Crystal & Space group & System & Functional & Remark & Result & observed \\
\hline
CsCl-type VMn & - & - & DFT-r2SCAN & - & mean energy of a set of vacancies 2.87 eV & - \\
Ti3AlB4 & P63/mmc & - & DFT-r2SCAN & - & formation energy -0.94 eV per atom & - \\
K2ScSbSe4 & R-3m & - & r²SCAN+rVV10 & - & density 4.28 g/cm³; energy above competing phases 22 meV/atom; cohesive energy 3.78 eV/atom & - \\
Cu6 In6 Sr1 & No. 71 & - & DFT-r2SCAN & - & net magnetic moment 0.00 μB per atom & - \\
zinc-blende lithium fluoride & - & - & DFT-r2SCAN & - & bulk modulus 58 GPa & LiF (NaCl structure, Fm-3m): bulk modulus 67.1 GPa (298 K, adiabatic) \\
Nb2 P1 Se2 & No. 11 & - & DFT-r2SCAN & - & bulk modulus 86 GPa & - \\
Li1 O1 Rb1 & No. 129 & - & optB86b-vdW & - & density 3.92 g/cm³; energy above competing phases 18 meV/atom & - \\
Er1 O19 Ta7 & No. 188 & - & DFT-r2SCAN & - & density 8.71 g/cm³; energy above competing phases 2 meV/atom & - \\
Be1 O2 Rb2 & No. 14 & - & DFT-r2SCAN & - & volume 18.1 Å³ per atom & - \\
Sn2TeI2 & Pnma & - & r²SCAN+rVV10 & - & net magnetic moment 0.00 μB per atom & - \\
Cu3 Sc1 & No. 59 & - & DFT-r2SCAN & - & mean energy of a set of vacancies 1.01 eV & - \\
TiCoZn2 & F-43m & - & DFT-r2SCAN & - & volume 13.4 Å³ per atom & - \\
Cu1 La1 Sb1 & No. 194 & elements: metals & DFT-r2SCAN & another defect is cheaper & energy of the cheapest swap of two unlike atoms 2.61 eV & - \\
beryllium silicon nitride (BeSiN$_2$) & No. 115 & F at an interstitial site & the study of a defect (r²SCAN, against HSE06's band edges) & - & defect's formation energy in mid-gap, under the growth that favours it 6.84 eV; mid-gap cost of interstitial F from its element 2.52 eV & - \\
β-tin(II) fluoride & - & - & DFT-r2SCAN & - & shear modulus 5 GPa; Young's modulus 14 GPa & SnF2 (monoclinic, C2/c): shear modulus 12.06 GPa (single crystal, 293 K, Hill average of single-crystal constants, ultrasonic pulse) \\
α-Sr$_2$GeN$_2$ & - & - & DFT-r2SCAN & - & bulk modulus 69 GPa & - \\
Cu7 P4 V1 & No. 215 & - & DFT-r2SCAN & - & bulk modulus 135 GPa & - \\
Ce1 O6 Os1 Sr2 & No. 14 & - & DFT-r2SCAN & - & density 7.04 g/cm³; energy above competing phases 52 meV/atom; cohesive energy 5.97 eV/atom & - \\
Nb7 O40 Re1 Rh1 Ta7 & No. 8 & - & r²SCANh & - & calculated band gap with spin-orbit coupling 2.11 eV; density 4.76 g/cm³; energy above competing phases 95 meV/atom & - \\
Nb2 Se4 Tl3 & No. 166 & (0001) slab & r²SCAN+rVV10 & - & surface energy 0.31 J/m² & - \\
Br32 Ca16 Cr1 Cs15 I16 & No. 8 & - & r²SCAN0 & - & calculated band gap 4.17 eV & - \\
Re2Mn4Fe8Si4Bi5 & Cmmm & - & DFT-r2SCAN & - & formation energy 0.12 eV per atom & - \\
Ba1 Bi1 K1 O6 Zr1 & No. 216 & - & DFT-PBEsol & - & formation energy -2.30 eV per atom & - \\
Ca2 S1 Te1 & No. 166 & neutral S vacancy defect & r²SCAN+rVV10 & - & change of the net moment by a vacancy 0.00 μB & - \\